{"formula": "TiWSe4", "sg": "P2/m", "xc": "revTPSS", "density of states within about 0.2 eV of the Fermi energy [states/eV per atom]": 0.557}
{"formula": "Cu2AuSn4", "sg": "R-3m", "case": "at 2.5 GPa", "xc": "WC", "density of states within about 0.2 eV of the Fermi energy [states/eV per atom]": 0.386}
{"formula": "In2PdLu6", "sg": "P-62m", "xc": "r2SCAN-L", "density of states within about 0.2 eV of the Fermi energy [states/eV per atom]": 1.166}
{"formula": "Zr6CrAs2", "sg": "P-62m", "case": "at 10 GPa", "xc": "MS-PBEl", "density of states within about 0.2 eV of the Fermi energy [states/eV per atom]": 0.733}
{"formula": "MoTiNb2", "sg": "P4/mmm", "case": "at the lattice parameters of Nb2WMo", "xc": "r²SCAN", "density of states within about 0.2 eV of the Fermi energy [states/eV per atom]": 1.275, "mean carrier speed at the Fermi energy [10⁵ m/s]": 4.077}
{"formula": "Ti2N2S", "sg": "P-3m1", "xc": "TM", "density of states within about 0.2 eV of the Fermi energy [states/eV per atom]": 0.044}
{"formula": "CuZn7", "sg": "Fmmm", "case": "ε_biax = -4.5% in the (010) plane, all other strains zero", "xc": "GGA-PBEsol", "remark": "doubtful: the k-mesh, or the interpolation on it, may be too coarse", "density of states within about 0.2 eV of the Fermi energy [states/eV per atom]": 0.273}
{"formula": "PuOs2", "sg": "Fd-3m", "xc": "LDA (VWN)", "density of states within about 0.2 eV of the Fermi energy [states/eV per atom]": 2.186, "degree of spin polarisation around EF [%]": 75.28, "largest local magnetic moment (spin contribution) [μB]": 4.444}
{"formula": "TiAu4", "sg": "C2/m", "xc": "LAK", "density of states within about 0.2 eV of the Fermi energy [states/eV per atom]": 0.469}
{"formula": "InCuAu2", "sg": "P4/mmm", "case": "at the lattice parameters of Ni2CuIn", "xc": "LDA", "density of states within about 0.2 eV of the Fermi energy [states/eV per atom]": 0.245}
{"formula": "Sn4Co2Pd", "sg": "C2/m", "case": "ε_biax = -0.8% in the (100) plane", "xc": "HISS", "density of states within about 0.2 eV of the Fermi energy [states/eV per atom]": 0.337, "strain energy [meV atom⁻¹]": 1.623, "mean in-plane stress σ∥ (positive = tensile) [GPa]": -1.718}
{"formula": "Cu4IrNb", "sg": "F-43m", "xc": "r2SCAN+rVV10", "density of states within about 0.2 eV of the Fermi energy [states/eV per atom]": 0.200}
{"formula": "PtVTiTe6", "sg": "Cm", "xc": "r2SCAN+D3(BJ)", "density of states within about 0.2 eV of the Fermi energy [states/eV per atom]": 0.320, "degree of spin polarisation around EF [%]": 17.85, "largest local magnetic moment (spin contribution) [μB]": 1.831}
{"formula": "Al3PtAu2", "sg": "P4/mmm", "xc": "r²SCAN", "density of states within about 0.2 eV of the Fermi energy [states/eV per atom]": 0.242}
{"formula": "Au3PdSr4", "sg": "Pmm2", "xc": "r²SCAN", "density of states within about 0.2 eV of the Fermi energy [states/eV per atom]": 0.468}
{"formula": "Ti3Ta2NbGe4", "sg": "Amm2", "case": "-1% biaxial strain in the (001) plane", "xc": "SOGGA", "density of states within about 0.2 eV of the Fermi energy [states/eV per atom]": 0.346}
{"formula": "Au3Ge", "sg": "P63/mmc", "xc": "MVS", "density of states within about 0.2 eV of the Fermi energy [states/eV per atom]": 0.295}
{"formula": "Cu3Ag", "sg": "C2/m", "xc": "v2-sregTM", "density of states within about 0.2 eV of the Fermi energy [states/eV per atom]": 0.295, "mean carrier speed at the Fermi energy [10⁵ m/s]": 10.15}
{"formula": "Pt3Co2", "sg": "Cmmm", "xc": "GGA-PBEsol", "density of states within about 0.2 eV of the Fermi energy [states/eV per atom]": 0.944, "degree of spin polarisation around EF [%]": -61.91, "Hill-averaged shear modulus GH [GPa]": 93.15, "E_VRH [GPa]": 249.5, "largest local magnetic moment (spin contribution) [μB]": 1.970, "Poisson's ratio νH in the Hill approximation": 0.339}
{"formula": "V6O", "sg": "P-31m", "case": "at the lattice parameters of Ti6O", "xc": "GGA-PBEsol", "density of states within about 0.2 eV of the Fermi energy [states/eV per atom]": 1.986}
{"formula": "FeRhNi4", "sg": "Amm2", "case": "+1% biaxial strain in the (001) plane", "xc": "BEEF-vdW", "density of states within about 0.2 eV of the Fermi energy [states/eV per atom]": 0.943, "degree of spin polarisation around EF [%]": -62.42, "largest local magnetic moment (spin contribution) [μB]": 2.850}
{"formula": "cubic CaVO3", "sg": "Pm-3m", "xc": "SCAN+rVV10", "density of states within about 0.2 eV of the Fermi energy [states/eV per atom]": 0.307, "degree of spin polarisation around EF [%]": 67.07, "largest local magnetic moment (spin contribution) [μB]": 0.950}
{"formula": "ScCr4C4", "sg": "I4/m", "case": "at 4 GPa", "xc": "GGA-PBEsol", "density of states within about 0.2 eV of the Fermi energy [states/eV per atom]": 0.749}
{"formula": "CoUSb", "sg": "F-43m", "xc": "GGA-PBEsol", "density of states within about 0.2 eV of the Fermi energy [states/eV per atom]": 1.910, "mean carrier speed at the Fermi energy [10⁵ m/s]": 0.715, "degree of spin polarisation around EF [%]": 87.41, "Hill-averaged shear modulus GH [GPa]": 52.77, "E_VRH [GPa]": 139.8, "C11 [GPa]": 269.3}